DyCo2B2 (I4/mmm), (001) surface, another cut, no spin
functional: DFT-r2SCAN
surface energy: 2.12 J m⁻²

Au5C3Ti4 (Pmmn, no. 59), (001) face
functional: DFT-r2SCAN
surface energy: 1.03 J m⁻²

Mo3NiPt2 (Cmmm), (010) surface
functional: DFT-r2SCAN
surface energy: 2.50 J m⁻²

Fe3N4Ti (R-3m, no. 166), (01-15) face
functional: DFT-r2SCAN
surface energy: 0.96 J m⁻²

SrCu9Si4 (I4/mcm), (213) surface
functional: DFT-r2SCAN
surface energy: 1.54 J m⁻²

Mn15TcN16 (Im-3m), (100) surface
functional: DFT-r2SCAN
surface energy: 0.97 J m⁻²

orthorhombic Br3CsSn, (010) face
functional: r2SCAN+rVV10
surface energy: 0.18 J m⁻²

N3Ta2 (P-4m2, no. 115), (100) face
functional: DFT-r2SCAN
surface energy: 1.98 J m⁻²

Hg29Li4Mn2Se32 (Cm, no. 8), (110) face
functional: r2SCAN+rVV10
surface energy: 0.43 J m⁻²

barium tetragermanate-type BaO9Si4 (P321, no. 150), (20-21) face
functional: DFT-r2SCAN
remark: perhaps lowered by a distortion
surface energy: 1.38 J m⁻²

MgV2O6·2H2O (C2/m, no. 12), (111) face
functional: r2SCAN+rVV10
surface energy: 0.54 J m⁻²

Hg4S3Te (Pmn21, no. 31), (230) face
functional: r2SCAN+rVV10
surface energy: 0.26 J m⁻²